## La3NiPd (C2/m, no. 12)
r2SCAN meta-GGA results
resistivity times mean free path along worst axis: 45.7 ×10⁻¹⁶ Ω m²

## V4Mn5Ga (P4/mmm)
r2SCAN with spin–orbit coupling results
magnetic anisotropy constant: -0.15 MJ/m³
magnetic anisotropy energy: -0.014 meV per magnetic atom

## cubic Cu3Au(100)/CdSb-type ZnAs(100)
r2SCAN+rVV10 with HSE06 band edges results
remark: this method failed a lab check: a barrier's change between two metals on one substrate
electron barrier: 0.74 eV
hole barrier: 0.17 eV

## MgIn2SnAs4 (I-42m)
r2SCAN+rVV10 results
rms displacement at 298 K (Mg, c): 0.122 Å
rms displacement at 298 K (Mg, perpendicular to c): 0.120 Å
rms displacement at 298 K (In, c): 0.114 Å
rms displacement at 298 K (In, perpendicular to c): 0.113 Å
rms displacement at 298 K (Sn, c): 0.098 Å
rms displacement at 298 K (Sn, perpendicular to c): 0.106 Å